Computed values

Within rev-vdW-DF2, an ordered monolayer of the carboxylic acid C19H38O2 (R-COOH → RCOO* + ½ H2, R = octadecyl) on bare (111)-oriented copper surface (4.55 molecules per nm², 1 per cell) is found to have a number of gauche bonds in the tails of 0 per cell, a mean number of bonds to the surface of 2 per molecule and a mean bond length from the molecule's O to the surface's Cu of 1.99 Å.